Computed values

| Compound | Symmetry | Theory | Remark | Result |
|---|---|---|---|---|
| La₃AcO₄F₄ | R3m | DFT (r2SCAN) | - | theoretical energy band gap 4.52 eV |
| Rb4Nb3SbO12 | R-3m | a symmetry test for piezoelectricity | - | (e31,f²/ε)_max 0.0 GPa; hydrostatic piezoelectric charge coefficient 0.0 pC/N; largest shear piezoelectric strain constant 0.0 pC/N; highest piezoelectric coupling k² for thickness-shear vibration 0.0 % |
| MgZnTe₂ | P4̄m2 | G0W0 from r²SCAN (with r²SCAN's spin-orbit coupling added) | - | minimum vertical band gap from one-shot GW with spin-orbit coupling 2.82 eV; theoretical G0W0+SOC direct–fundamental gap difference 0.00 eV |
| KIn₂Sn₂ | I4/mmm | r²SCAN, for the best-conducting or the mean polarisation | above a zero of ε1 at 0.96 eV that is too damped to count | Epl of the lowest plasmon mode (best-conducting or average polarization) 10.87 eV |